| Compound | Space group | Method | Result | observed |
|---|---|---|---|---|
| VS2 | Ibam, orthorhombic | r2SCAN | D_calc 2.32 g/cc; signed distance to the hull of all other phases (positive above) 142 meV per atom; cohesive energy (E_coh) 4.43 eV/atom | - |
| Ca3Th5P4 | R-3m | r2SCAN | D_calc 6.17 g/cc; cohesive energy (E_coh) 5.19 eV/atom | - |
| Ga3AlSb4 | I-42m | r²SCAN+rVV10 | D_calc 5.24 g/cc; signed distance to the hull of all other phases (positive above) 2 meV per atom; cohesive energy (E_coh) 3.21 eV/atom | - |
| AuAlS2 | R-3m, rhombohedral | vdW-DF-cx | D_calc 6.22 g/cc; signed distance to the hull of all other phases (positive above) -26 meV per atom | - |
| CaTl3 | Pm-3m, cubic | r²SCAN+rVV10 | D_calc 9.93 g/cc; signed distance to the hull of all other phases (positive above) -15 meV per atom; cohesive energy (E_coh) 2.62 eV/atom; electronic density of states at the Fermi level N(E_F) 0.47 per eV per atom | - |
| ThIrSb | P63mc | r2SCAN | D_calc 12.52 g/cc; cohesive energy (E_coh) 6.17 eV/atom; electronic density of states at the Fermi level N(E_F) 0.265 per eV per atom | - |
| BaSnP | P4/nmm, tetragonal | optB86b-vdW | D_calc 4.98 g/cc; electronic density of states at the Fermi level N(E_F) 0.37 per eV per atom | - |
| Ba(ClO4)2 | Fddd, orthorhombic | r2SCAN | D_calc 3.26 g/cc; signed distance to the hull of all other phases (positive above) 114 meV per atom; cohesive energy (E_coh) 3.20 eV/atom | Ba(ClO4)2 (hexagonal): density 3.681 g/cm³ (298 K) |
| CaPt3As | I4mm | r2SCAN | D_calc 12.64 g/cc; signed distance to the hull of all other phases (positive above) 37 meV per atom; cohesive energy (E_coh) 5.18 eV/atom; electronic density of states at the Fermi level N(E_F) 0.56 per eV per atom | - |
| Ag3NbS4 | P-43m, cubic | r2SCAN | D_calc 4.08 g/cc; signed distance to the hull of all other phases (positive above) -20 meV per atom; cohesive energy (E_coh) 3.92 eV/atom | - |
| Rb2Zn3SiP4 | C222, orthorhombic | r²SCAN+rVV10 | D_calc 3.91 g/cc; signed distance to the hull of all other phases (positive above) 13 meV per atom; cohesive energy (E_coh) 3.05 eV/atom | - |
| Lu2Ge2O7 | C2/m | r2SCAN | D_calc 6.76 g/cc; cohesive energy (E_coh) 6.11 eV/atom | - |
| TaSbBrF7 | P1, triclinic | r²SCAN+rVV10 | D_calc 4.90 g/cc; signed distance to the hull of all other phases (positive above) 22 meV per atom; cohesive energy (E_coh) 4.71 eV/atom | - |
| Li2BeCl4 | I-4, tetragonal | r2SCAN | D_calc 1.89 g/cc; signed distance to the hull of all other phases (positive above) 20 meV per atom; cohesive energy (E_coh) 3.62 eV/atom | - |
| NaYF4 | P4/mmm, tetragonal | r2SCAN | D_calc 3.99 g/cc; signed distance to the hull of all other phases (positive above) 19 meV per atom; cohesive energy (E_coh) 5.44 eV/atom | NaYF4 (β, fluorite structure, Fm-3m): density 3.87 g/cm³ (298 K) |
| Ca4Si3O9(OH)2 | Ama2, orthorhombic | r2SCAN | D_calc 2.91 g/cc; signed distance to the hull of all other phases (positive above) 1 meV per atom; cohesive energy (E_coh) 5.88 eV/atom | Ca4Si3O9(OH)2 (foshagite, P-1): density 2.74 g/cm³ (calculated from X-ray cell) |